Calculated properties

r2SCAN meta-GGA predicts that a (201)-oriented Cu₃Si surface (Pmmn, #59) has a WF of 4.63 eV.
r2SCAN meta-GGA predicts that the (001) surface of TaMoN (P4/nmm) has a WF of 2.68 eV.
r2SCAN meta-GGA predicts that a (10-12)-oriented TiTaN₂ surface (P6₃/mmc, #194) has a WF of 3.82 eV.
DFT (PBEsol) gives a (331)-oriented Ta₈MoGa₂Sn surface (Cccm, #66) a WF of 4.10 eV.
r2SCAN meta-GGA gives a (311)-oriented NbGe₂ surface (Fddd, #70) a WF of 4.34 eV.
r2SCAN meta-GGA gives a (311)-oriented Y₂NiZn surface (Fm-3m, #225) (no spin) a WF of 3.10 eV.
r2SCAN meta-GGA predicts that the (111) surface of BaCaN4 (C2/m) has a WF of 1.78 eV.
r2SCAN meta-GGA gives a (11-20)-oriented ordered LiIn₀.₅Al₀.₅ surface (R-3m, #166) a WF of 4.05 eV.
r2SCAN+D4 predicts that a (101)-oriented SiS surface (Pnma, #62) has a WF of 5.28 eV.
r2SCAN meta-GGA predicts that a (010)-oriented TaAlSi surface (Fdd2, #43) has a WF of 3.90 eV.
r2SCAN+rVV10 gives a (010)-oriented YTe₃ surface (Cmcm, #63) a WF of 4.98 eV.
r2SCAN meta-GGA gives a (101)-oriented YReB₂ surface (Pnma, #62) a WF of 2.79 eV.